Calculated properties

formula & symmetry & case & functional & remark & result \\
\hline
clean (110) surface of RuAl & - & surface Al atom (bonded to 6 Ru and 2 Al, and to F of the adsorbate; 0.2 Å above the adsorbate-free surface's top heavy atom; one of 2 alike) beside intact adsorbed SiF4, surface concentration Γ = 1.00 nm⁻² & r²SCAN on r²SCAN+rVV10 geometries & partly dissociated, with a bond stretched by over 18%; at best metastable, as a reacted form is lower & Al Bader charge (ground state) 1.96 e; Bader charge on core-ionised Al, counting the hole's positive charge 0.73 e \\
a-Al$_{2}$O$_{3}$ (7.2 F/nm²) & - & surface Al atom (bonded to 2 F and 2 O, and to C of the adsorbate; 1.0 Å below the adsorbate-free surface's top heavy atom) beside intact adsorbed InMe3, surface concentration Γ = 0.90 nm⁻² & r²SCAN on r²SCAN+rVV10 geometries & one small patch, and a learned potential made the glass; the surface is metastable, as it has a lower form; at best metastable, as a reacted form is lower; a bond of the surface opens & Al Bader charge (ground state) 2.48 e; Bader charge on core-ionised Al, counting the hole's positive charge 2.85 e \\
AlN (aluminum nitride) & - & defect pair of a N vacancy defect and B at the Al position (Vac$_{\mathrm{N}}$–B$_{\mathrm{Al}}$), in the q = -1 charge state & r2SCAN meta-GGA & - & average Bader charge of 2 Al atoms 3.6 Å from the defect center 2.40 e; Bader partial charge q on one aluminum atom lying 3.9 Å from the defect center 2.40 e; Bader partial charge q on one aluminum atom lying 4.2 Å from the defect center 2.40 e; Bader partial charge q on one nitrogen atom lying 4.7 Å from the defect center -2.40 e; Bader partial charge q on one nitrogen atom lying 5.5 Å from the defect center -2.40 e \\
clean (110) surface of NiAl & - & surface Al atom (bonded to 6 Ni and 2 Al, and to Cl of the adsorbate; 0.2 Å above the adsorbate-free surface's top heavy atom) beside intact adsorbed AlMe2Cl, surface concentration Γ = 1.08 nm⁻² & r²SCAN on r²SCAN+rVV10 geometries & - & Al Bader charge (ground state) 1.74 e; Bader charge on core-ionised Al, counting the hole's positive charge 0.33 e \\
cubic InAs (indium(III) arsenide) & F-43m, no. 216 & Al substituting for In at the (110) antiphase boundary, after in-plane rigid-body translation from the ideal configuration, in the 0 charge state & r2SCAN meta-GGA & - & QTAIM charge of Al in the site adjacent to the fault plane 1.83 e; d$_{NN}$(Al), site closest to fault plane 2.478 angstrom; Bader charge on Al in the bulk-like region far from the fault 2.06 e; shortest bond length of Al in the bulk-like region away from the fault 2.494 angstrom; defect relaxation volume away from the fault, in the bulk-like region -13.1 Å^3 \\
single Al atom on free-standing monolayer 1H-WS$_{2}$ with one S of the top layer substituted by O & - & adsorbed state for incidence from below & r²SCAN+rVV10 & - & Bader charge of Al 0.98 e; nearest-neighbor Al–S distance 2.58 angstrom; nearest-neighbor Al–W distance 3.34 angstrom \\
rutile stannic oxide & - & defect pair of Sb at the Sn position and Al at the Sn position (Sb$_{\mathrm{Sn}}$–Al$_{\mathrm{Sn}}$), charge 0, atom: Al with 6 O at 1.93 to 2.02 Å, part of the defect & r2SCAN meta-GGA & - & net Bader charge on Al in the ground state 2.53 e \\
clean amorphous InGaZnO$_{4}$ surface & - & Al atom (bonded to 3 C, and to O of the surface) of intact adsorbed AlMe3, surface concentration Γ = 0.86 nm⁻² & r²SCAN on r²SCAN+rVV10 geometries & one small patch, and a learned potential made the glass; at best metastable, as a reacted form is lower & Al Bader charge (ground state) 2.34 e; Bader charge on core-ionised Al, counting the hole's positive charge 2.45 e; Bader electron gain ΔN of the adsorbate in response to core ionization (overestimates the transferred charge) 0.27 \\
hexagonal GaN (gallium(III) nitride) & P6$_{3}$mc, no. 186 & aluminum replacing gallium at the prismatic stacking fault on the (11-20) plane, shift vector 1/2[1-101], supercell charge 0 & r2SCAN meta-GGA & - & QTAIM charge of Al in the site adjacent to the fault plane 2.49 e; d$_{NN}$(Al), site closest to fault plane 1.874 angstrom; Bader charge on Al in the bulk-like region far from the fault 2.50 e; shortest bond length of Al in the bulk-like region away from the fault 1.895 angstrom; defect relaxation volume away from the fault, in the bulk-like region -2.0 Å^3 \\
cubic Mo (molybdenum) & Im-3m, no. 229 & Mo-site Al at the energy barrier top for 1/2[1-11] shear on (110) & r2SCAN meta-GGA & - & QTAIM charge of Al in the site adjacent to the fault plane 1.04 e; d$_{NN}$(Al), site closest to fault plane 2.708 angstrom; Bader charge on Al in the bulk-like region far from the fault 1.03 e; shortest bond length of Al in the bulk-like region away from the fault 2.759 angstrom; defect relaxation volume away from the fault, in the bulk-like region -1.3 Å^3 \\
amorphous SiO$_{2}$ bearing 4.1 OH groups per square nanometer & - & Al atom (in C2H6Al; bonded to 2 C, and to 2 O of the surface) of reacted AlHMe2 (split into C2H6Al (on O) and H (on Si)), surface concentration Γ = 0.69 nm⁻² & r²SCAN on r²SCAN+rVV10 geometries & one small patch, and a learned potential made the glass; the surface is metastable, as it has a lower form; other products may be lower & Al Bader charge (ground state) 2.35 e; Bader charge on core-ionised Al, counting the hole's positive charge 2.52 e; Bader electron gain ΔN of the adsorbate in response to core ionization (overestimates the transferred charge) 0.24 \\
clean Ru(0001) & - & Al atom (in CH3Al; bonded to C, and to 3 Ru of the surface) of reacted AlMe2Cl (split into CH3Al (on Ru), CH3 (on Ru) and Cl (on Ru)), surface concentration Γ = 0.99 nm⁻² & r²SCAN on r²SCAN+rVV10 geometries & other products may be lower & Al Bader charge (ground state) 1.77 e; Bader charge on core-ionised Al, counting the hole's positive charge 0.79 e; Bader electron gain ΔN of the adsorbate in response to core ionization (overestimates the transferred charge) 1.82 \\
metal-insulator-metal stack (amorphous HfO$_{2}$, Ti$_{3}$AlC(001) electrodes) & - & Al atom (bonded to 1 O at 1.83 Å and 6 Ti at 2.71 to 3.16 Å; in the electrode's outer plane) in a stack & r2SCAN meta-GGA & one small model of the interface; the stack's own moments are left out & Al Bader charge (ground state) -0.33 e \\
clean Al(111) & - & surface Al atom (bonded to 6 Al, and to Br of the adsorbate; 0.3 Å above the adsorbate-free surface's top heavy atom) beside reacted HBr (split into Br (on Al) and H (on Al)), surface concentration Γ = 0.91 nm⁻² & r²SCAN on r²SCAN+rVV10 geometries & other products may be lower & Al Bader charge (ground state) 0.73 e; Bader charge on core-ionised Al, counting the hole's positive charge -0.53 e \\
an extra Al atom in fluorosilicate glass (SiOF) with 7% F & - & charge +2, mean over cells' lowest sites & r2SCAN meta-GGA & the glass is a bond-switching model & Bader charge of Al 1.89 e; spin moment of the whole cell (N↑ − N↓) 1 μB \\
an extra Al atom in hydrogenated amorphous silicon nitride (SiN:H) with 20% H & - & charge 0, mean over cells' lowest sites & r2SCAN meta-GGA & the glass is a bond-switching model; an electronic state is unsure; charge or spin leaves the guest in some cells; the guest binds to a flaw of the glass in some cells & Bader charge of Al 2.16 e; spin moment of the whole cell (N↑ − N↓) 1 μB \\
cubic GaAs (gallium(III) arsenide) & F-43m, no. 216 & aluminum replacing gallium at the intrinsic stacking fault on the (111) plane, in the q = 0 charge state & r²SCAN (VASP) & - & QTAIM charge of Al in the site adjacent to the fault plane 2.0 e; minimum Al–As separation for the site nearest the fault plane 2.456 angstrom; off-site shift Δr(Al) at the site closest to the fault 0.01 angstrom; Bader charge on Al in the bulk-like region far from the fault 2.0 e; smallest aluminum–arsenic separation well away from the fault 2.454 angstrom; off-center displacement of Al far from the fault 0.00 angstrom \\
AlAs (aluminum arsenide) & - & C at the As position (C$_{\mathrm{As}}$), in the q = -1 charge state & r2SCAN meta-GGA & - & average Bader charge of 4 Al atoms 2.0 Å from the defect center 2.06 e; average Bader charge of 11 As atoms 3.9 Å from the defect center -1.98 e \\
amorphous Si$_{3}$N$_{4}$ slab terminated by NH$_{2}$ (4.3 nm⁻²) and NH (4.3 nm⁻²) & - & Al atom (bonded to 3 C, and to N of the surface) of intact adsorbed AlEt3, surface concentration Γ = 0.86 nm⁻² & r²SCAN on r²SCAN+rVV10 geometries & one small patch, and a learned potential made the glass; the surface is metastable, as it has a lower form & Al Bader charge (ground state) 2.29 e; Bader charge on core-ionised Al, counting the hole's positive charge 2.34 e; Bader electron gain ΔN of the adsorbate in response to core ionization (overestimates the transferred charge) 0.18 \\
cubic FeAl (iron monoaluminide) & Pm-3m, no. 221 & - & r2SCAN meta-GGA & - & Bader charge of Al (on the site beside 8 Fe and 6 Al) 1.93 e; Bader charge of Fe (on the site beside 8 Al and 6 Fe) -1.93 e \\
hydroxylated monoclinic HfO$_{2}$ (-111) facet with 2.3 terminal OH and 2.3 μ-OH groups per nm² & - & Al atom (bonded to O and 2 C, and to 2 O of the surface) of intact adsorbed AlMe2(OiPr), surface concentration Γ = 0.76 nm⁻² & r²SCAN on r²SCAN+rVV10 geometries & - & Al Bader charge (ground state) 2.42 e; Bader charge on core-ionised Al, counting the hole's positive charge 2.64 e; Bader electron gain ΔN of the adsorbate in response to core ionization (overestimates the transferred charge) 0.27 \\
Al interstitial in a-Y$_{2}$Si$_{2}$O$_{7}$ & - & +3 charge state, average over supercells & r2SCAN meta-GGA & a learned potential made the glass & Bader charge of Al at the start of migration 2.59 e; total magnetisation at the starting point of the migration path 0 μB; nearest-neighbour distance of Al in the initial state of migration 1.80 angstrom; E$_{strain}$ of the glass (initial state of migration) 6.72 eV \\
an extra Al atom in amorphous Ti42Si8N50 & - & relaxed from the largest voids, mean over sites & r2SCAN meta-GGA & a learned potential made the glass & net atomic charge of Al at its resting site from Bader analysis 2.37 e; volume of the Bader basin of Al at its resting site 4.7 Å^3; local magnetic moment of Al in the relaxed position 0.0 μB; separation of the aluminum atom from its closest neighbor in the relaxed state 1.86 angstrom \\
cubic WN (tungsten mononitride) & Pm-3m, no. 221 & Al interstitial migration & r2SCAN meta-GGA & a structure wasn't relaxed in its final electronic state & QTAIM charge of Al in the ground-state configuration 2.55 e; Al magnetic moment in the lowest-energy configuration 0.0 μB; defect-induced volume change upon relaxation, lowest-energy state 7.5 Å^3; shortest Al-N distance in the lowest-energy state 1.96 angstrom \\
an extra Al atom in amorphous SiO2 with one OH group to six Si & - & charge +3, mean over cells' lowest sites & r2SCAN meta-GGA & the glass is a bond-switching model & Bader charge of Al 2.61 e; spin moment of the whole cell (N↑ − N↓) 0 μB \\
orthorhombic Mo$_{2}$C (dimolybdenum carbide) & Pbcn, no. 60 & Al interstitial migration, setting with a shortest and b longest & r2SCAN meta-GGA & - & QTAIM charge of Al in the ground-state configuration 1.63 e; Al magnetic moment in the lowest-energy configuration 0.0 μB; defect-induced volume change upon relaxation, lowest-energy state 14.3 Å^3; shortest Al-C distance in the lowest-energy state 2.26 angstrom; shortest Al-Mo distance in the lowest-energy state 2.37 angstrom \\
cubic SiC (silicon carbide) & F-43m, no. 216 & aluminum replacing silicon at the intrinsic stacking fault on the (111) plane, in the q = -1 charge state & r²SCAN (VASP) & - & QTAIM charge of Al in the site adjacent to the fault plane 2.3 e; minimum Al–C separation for the site nearest the fault plane 1.976 angstrom; off-site shift Δr(Al) at the site closest to the fault 0.01 angstrom; Bader charge on Al in the bulk-like region far from the fault 2.3 e; smallest aluminum–carbon separation well away from the fault 1.972 angstrom; off-center displacement of Al far from the fault 0.00 angstrom \\
isolated Al atom on suspended pristine single-layer h-BN & - & at its final position after adsorption & r²SCAN+rVV10 & - & Bader charge of Al 0.11 e; site-projected moment of Al (Hirshfeld scheme) 0.75 μB; spin moment of the whole cell (N↑ − N↓) 1 μB; nearest-neighbor Al–N distance 2.67 angstrom; nearest-neighbor Al–B distance 3.00 angstrom \\
isolated Al atom dissolved in compacted a-SiO$_{2}$ & - & +1 charge state, average over supercells & r2SCAN meta-GGA & the glass is a bond-switching model & Bader charge of Al at the start of migration 2.50 e; total magnetisation at the starting point of the migration path 0 μB; nearest-neighbour distance of Al in the initial state of migration 1.70 angstrom; E$_{strain}$ of the glass (initial state of migration) 8.78 eV \\
amorphous Ta$_{2}$O$_{5}$ bearing 4.7 OH groups per square nanometer & - & Al atom (in C2H6Al; bonded to 2 C, and to 2 O of the surface) of the adsorbed product of the step O-H* + AlMe3 → O-AlMe2* + CH4, surface concentration Γ = 0.79 nm⁻² & r²SCAN on r²SCAN+rVV10 geometries & one small patch, and a learned potential made the glass; the surface is metastable, as it has a lower form; the product may have lower forms & Al Bader charge (ground state) 2.37 e; Bader charge on core-ionised Al, counting the hole's positive charge 2.60 e; Bader electron gain ΔN of the adsorbate in response to core ionization (overestimates the transferred charge) 0.25 \\
rutile GeO2 & P42/mnm & Al on Ge's site next to a vacancy of O, charge -1, atom: Al with 5 O at 1.78 to 1.86 Å, part of the defect & r2SCAN meta-GGA & the vacancy's electrons may be shared out unevenly & net Bader charge on Al in the ground state 2.51 e \\
Al interstitial in a-TiO$_{2}$ & - & charge state q = +3, lowest-energy site per supercell, averaged over supercells & r2SCAN meta-GGA & a learned potential made the glass & Bader charge of Al 2.59 e; spin moment of the whole cell (N↑ − N↓) 0 μB \\